Compound	Space group	Functional	Result
Au1 Pd1	No. 10	DFT (r2SCAN)	unscreened free-carrier plasma energy ħω_p 5.68 eV; minimum Drude plasma frequency over polarization directions 5.02 eV; energy of the lowest plasmon mode 23.00 eV; localised surface plasmon Q factor (−ε_1/ε_2) for 633 nm light 0.39; solar absorptance of an opaque sample 36 %; fraction of daylight transmitted by a 10-nm-thick film 27 %
CsClO3	R3m	DFT (r2SCAN)	hole effective mass in the ab plane 7.5 m₀; m_h* (∥ c) 2.2 m₀